First-principles data

We ran r²SCAN on the vacancy–Ta complex (V_O–Ta_Hf) in ordered Hf0.5Zr0.5O2 (space group Pc, monoclinic) (polar orthorhombic phase, Hf and Zr in alternate (001) planes, charge -3, on the O site with 2 Zr at 2.04 to 2.16 Å and 1 Hf at 2.13 Å) and found that its q_Bader(O) for one atom 5.3 Å from the defect center is -1.35 e.
When the Ge–Ge complex (Ge_Zr–Ge_Zr) in monoclinic zirconium(IV) oxide (charge 0, atom: O with 1 Ge at 1.88 Å and 2 Zr at 2.20 to 2.22 Å, 1.9 Å from the defect) is calculated with r²SCAN, the ground-state partial charge on oxygen from Bader analysis is -1.29 e and the Δq_Bader(O) relative to the pristine bulk is 0.07 e.
We ran r2SCAN on r2SCAN+rVV10 geometries on a surface O atom (bonded to 4 La; 0.7 Å below the adsorbate-free surface's top heavy atom) beside intact adsorbed hexafluoroacetylacetone (enol) on bare hexagonal La2O3(0001) surface (coverage 0.83 per nm²) and found that its Bader effective charge of oxygen in the ground state is -1.35 e.
When an O atom (in a molecule with no bond to the surface; bonded to H and Si; accepting an H bond from O, donating an H bond to O) of intact adsorbed SiMe3(OH) on amorphous SiO2 with a surface OH density of 4.1 nm⁻² (coverage 0.69 per nm²) is calculated with r2SCAN on r2SCAN+rVV10 geometries (remark: one small patch, and a learned potential made the glass; the surface is metastable, as it has a lower form), the Bader effective charge of oxygen in the ground state is -1.51 e, the Bader charge on O in the core-hole state, including the charge of the hole is -0.89 e and the gain in QTAIM electron population of the adsorbate due to the core hole (exaggerates the charge transfer) is 0.11.
When C on O's site next to Ca on Al's site in α-Al2O3 (space group R-3c) (charge +1) is calculated with r²SCAN, the q_Bader(O) for one atom 3.6 Å from the defect center is -1.64 e and the q_Bader(O) for one atom 3.8 Å from the defect center is -1.67 e.
We ran r2SCAN on r2SCAN+rVV10 geometries on an O atom (in O2; bonded to O, and to Ga of the surface; accepting an H bond from O; one of 2 alike) of reacted H2O2 (split into O2 (on Ga) and 2 × H (on O)) on pristine (010) facet of β-phase Ga2O3 (coverage 0.73 per nm²) (remark: the surface is metastable, as it has a lower form; other products may be lower; less sure, as electrons probably drifted into a level that the hole pulls down) and found that its Bader charge on O in the core-hole state, including the charge of the hole is -0.36 e and its gain in QTAIM electron population of the adsorbate due to the core hole (exaggerates the charge transfer) is 0.43.
We ran r²SCAN on the Co interstitial (Co_i) in m-hafnium(IV) oxide (charge -1) and found that its net Bader charge of one oxygen atom located 1.9 Å from the center of the defect, for the lower-valued of 2 kinds of site there is -1.33 e, its O QTAIM charge (single atom, 1.9 Å from the defect centre, higher-valued of 2 site types there) is -1.25 e, its q_Bader(O) for one atom 2.0 Å from the defect center is -1.29 e, its q_Bader(O) for one atom 2.3 Å from the defect center is -1.35 e, its Hf Bader charge averaged over 2 atoms of the type with the lower signed value among 2 types 2.6 Å from the defect center is 2.50 e and its Hf QTAIM charge (single atom, 2.6 Å from the defect centre, higher-valued of 2 site types there) is 2.55 e.